At the r2SCAN+rVV10 level, a short-circuited Ir(001)/KNbO3(001)/Ir(001) capacitor with a tetragonal P4mm film (film of 16 cation layers, bottom termination NbO2, top termination KO, face-centred cubic Ir electrodes matched to the film lattice, ideal abrupt interfaces, single-domain, P directed away from the bottom interface) (remark: not checked against measurements; a band edge is near the Fermi level in r2SCAN+rVV10, so carriers may spill into the film) shows a polarization perpendicular to the film for the geometry of its central layers, taken at zero electric field of 34.8 μC/cm².
According to DFT (r2SCAN), a Ga atom (bonded to 4 O; 3.59 Å from the defect) at an O vacancy holding two H (charge 0; as two H on metals; the missing O was bonded to 3 Ga; nearest metals Ga at 1.7 Å, Ga at 2.1 Å, Ga at 2.9 Å, Ga at 3.2 Å and Ga at 3.5 Å) in amorphous Ga2O3 (remark: such values missed their lab check; a learned potential made the glass) has a ⁷¹Ga quadrupolar coupling constant C_Q of -12.1 MHz and a η_Q of 0.23.